Within r²SCAN, tetragonal MgMn₂Ni₉ (space group P4/mmm) is found to have a mean atoms-in-molecules (AIM) basin volume for Mg of 4.7 Å3, a mean atoms-in-molecules (AIM) basin volume for Mn of 10.0 Å3 and a mean atoms-in-molecules (AIM) basin volume for Ni of 12.3 Å3.
Within r²SCAN, cubic Li₂ZnGa (space group F-43m) is found to have a cell volume per atom of 14.2 Å^3/atom.
triclinic C₁₄H₁₂N₄O₅ (space group P-1) was studied in r2SCAN + spin-orbit coupling, where its hole-band spin splitting equals 0.00 meV, its linear spin-splitting coefficient for holes equals 0.00 eV Å, its magnitude of the conduction-band spin splitting equals 0.00 meV and its spin-splitting parameter α of the conduction band equals 0.00 eV Å.
CaTi5O11 (space group Pnma) was studied in r²SCAN, where its electron effective mass me* along the c direction equals 2.0 mₑ, its electron effective mass along [010] equals 7.9 mₑ and its electron effective mass me* along the a direction equals 11 mₑ.
orthorhombic RbSmHgTe₃ (space group Cmcm) was studied in r2SCAN+rVV10, where its hole effective mass along a equals 0.18 mₑ, its effective hole mass along the crystallographic c axis equals 1.2 mₑ and its effective mass of holes in the b direction equals 1.6 mₑ.
rhombohedral PuZn₃As₃ (space group R-3) was studied in r²SCAN, where its hull distance equals 0.0 meV atom⁻¹, its E_coh equals 2.93 eV/atom, its density equals 7.24 g/cm³ and its spin-orbit-corrected formation energy per atom equals -0.593 eV/atom.
monoclinic Rb₃LaPu₂Se₆ (space group C2/m) was studied in r2SCAN+rVV10, where its electron effective mass mn* (density of states) equals 8.1 mₑ, its effective density of states in the conduction band at room temperature equals 5.8e+20 cm⁻³, its ΔE to next CB (same spin) equals 0.02 eV, its spin splitting between the conduction band edges equals 0.92 eV, its effective hole mass equals 1.6 mₑ and its hole DOS mass mdh equals 1.1 mₑ.
monoclinic C₁₃H₁₇FO₂ (space group C2) was studied in r2SCAN+rVV10 shifted to the HSE06 gap, where its RI (long-wavelength limit) equals 1.63, its optical dielectric constant equals 2.67, its 589 nm refractive index equals 1.66, its Δn(λ → ∞) equals 0.139, its optical birefringence at 589 nm equals 0.155 and its reciprocal dispersive power equals 36.
tetragonal La₂ScPd₂ (space group P4/mbm) was studied in r²SCAN, where its width of the hyperbolic frequency range equals 0.00 eV and its mean imaginary dielectric constant ε₂ due to interband transitions at wavelengths of 800 to 2500 nm equals 39.
Within r2SCAN+rVV10, monoclinic K₂LaAcS₄ (space group P2/m) is found to have a hull distance of 4 meV atom⁻¹, an E_coh of 4.97 eV/atom, a density of 4.00 g/cm³ and a spin-orbit-corrected formation energy per atom of -2.194 eV/atom.
monoclinic Sr₃GaSb (space group C2/m) was studied in r2SCAN+rVV10, where its mean net atomic charge of Sr from Bader analysis equals 1.21 e, its mean net atomic charge of Ga from Bader analysis equals -1.57 e and its mean net atomic charge of Sb from Bader analysis equals -2.07 e.
monoclinic Li₅PaS₅ (space group C2/m) was studied in r²SCAN, where its hole effective mass at 27° from the normal to the ab plane equals 0.75 mₑ, its effective mass of holes in the b direction equals 0.78 mₑ and its hole effective mass along [10−1] equals 4.5 mₑ.
Within r²SCAN, hexagonal NiZn₃ (space group P6₃/mmc) is found to have an optical absorption per unit volume of a small spherical particle in water between 400 and 700 nm of 16 μm²/μm³ and an optical absorption per unit volume of a small spherical particle in water between 700 and 1350 nm of 4.5 μm²/μm³.
Within r²SCAN, cubanite (CuFe₂S₃) (space group Pnma) is found to have an energy offset ΔE to the next same-spin valence band of 0.00 eV.
Cu3(PO4)2 (space group P-1) was studied in r²SCAN, where its stiffness coefficient c44 equals 52.5 GPa, its stiffness coefficient c55 equals 47.6 GPa, its stiffness coefficient c66 equals 75.9 GPa, its stiffness coefficient c14 equals -14.5 GPa, its stiffness coefficient c15 equals 34.9 GPa and its stiffness coefficient c16 equals -26.6 GPa.
Within r2SCAN+U, tetragonal Sr₂MnPtO₆ (space group I4/m) is found to have a net spin moment of 0.34 μ_B/atom.